Computed values

1. the reaction cyclo[CH2CH2CH2CH2CH2CH]* → cyclo[CH2CH2CH2CH2CHCH]* + H* on Mo(110): rev-vdW-DF2 breaking C-H bond distance at the TS 1.50 Å, ν_imag of the transition state (magnitude, slab frozen) 886 1/cm, Bader charge on the adsorbate in the transition state (net) -0.65 e, ZPE correction to E_a,fwd -0.16 eV
2. amorphous Si3N4 with 4.3 NH2 and 4.3 NH per nm², bis(ethylcyclopentadienyl)ruthenium adsorbed on a full inhibitor layer of CF3COOH (bound by CF3COOH + NH2* → C2O2F3* + NH3; 3.4 per nm²), less one molecule per cell,, 1.16 nm² cell: HSE06-D3(BJ)//r²SCAN+rVV10 (remark: not checked against measurements; one patch of a glass that a learned potential made; the slab has a lower form) adsorption energy for molecular (undissociated) adsorption, negative if favourable -0.81 eV
3. the aqueous cleavage of the Si-O bond of Si(NH2)2(OH)-OSiH3 (a cluster model of silicon oxynitride) by HF2⁻, 3 further explicit waters, etchant at 1 mol/L, associative path: PBE0-D3(BJ)/SMD//B3LYP-D4 (remark: this method missed its lab check) relative Gibbs energy of intermediate 3 (adduct, 25 °C, separated reactants = 0) -28.3 kJ mol⁻¹, relative Gibbs energy of TS4 (Si-O bond breaking, 25 °C, separated reactants set to zero) 37.5 kJ mol⁻¹, relative Gibbs energy of the post-reaction complex (25 °C, separated reactants as zero) -27.0 kJ mol⁻¹
4. a-SiBCN (8 at.% H, Si28B24N54C8H10 supercell), reaction B-N + HF → B-F + H-N of one molecule with one B-N bond, at one 1.43 Å bond picked as typical, with the attacked B bonded to 3 N, and the leaving N to 3 B at angles of 111° and 123° to the bond: PBE0-D3(BJ) on r²SCAN+rVV10 geometries (remark: not checked against measurements; the glass is a bond-switching model; this glass's gap and easiest reactions may be those of defects) energy of the pre-reaction complex relative to the gas-phase molecule and the bare glass -0.75 eV
5. monoclinic hafnium(IV) oxide in P21/c, W interstitial defect, charge +1, spin 1/2, about C1 symmetry, nucleus: Hf with 7 O at 2.10 to 2.26 Å and 1 W at 2.84 Å, 2.84 Å from the atom with the most spin: DD-PBE0 on HSE06 geometries (remark: hardly checked against measurements for such a metal; the isotropic part lacks core polarization) ¹⁷⁷Hf isotropic hyperfine parameter a_iso -5.54 MHz, b(¹⁷⁷Hf) in A∥ = a + 2b -0.41 MHz
6. Rh(CH2CHCH2)* → Rh* + CH2CHCH2* on the Rh(211) surface: r²SCAN+rVV10//rev-vdW-DF2 (remark: this method puts whole depositions too far uphill; the slab's lower magnetic state isn't used) reaction energy relative to isolated adsorbed species, without coadsorbate interactions -0.11 eV
7. c-boron monoarsenide, B-site vacancy, net spin 2 μB at charge -1 and 1 μB at charge -2: HISS (remark: the spin is unsure; this method missed its lab check) (−1/−2) thermodynamic transition level above the valence band edge 1.34 eV, (−1/−2) thermodynamic transition level below the conduction band edge 0.81 eV
8. V_O in a-InGaZnO4, 168-atom sample no. 7, Fermi level at the conduction band minimum, against ½O2: HSE (remark: a learned potential made the glass; not checked against measurements; corrected for the glass's own relaxation) formation energy of the most stable site plus percolation barrier for migration, charge +2 3.34 eV